Simulation summary

Crystal & Case & Method & Bader charge of the reacting Cu atom at the transition state [e] & Bader charge of the reacting Hf atom at the transition state [e] & Bader charge of the reacting Cl atom at the transition state [e] \\
\hline
bare copper(111) & reaction HfCl4 → HfCl3* + Cl* at a full inhibitor layer of butyl(dimethylamino)dimethylsilane (bound by SiMe2(nBu)(NMe2) → SiC8H20N* + ½ H2; 1.3 per nm²), less one molecule per cell,, 1.48 nm² supercell & r2SCAN+rVV10 & 0.01 & 2.18 & -0.58 \\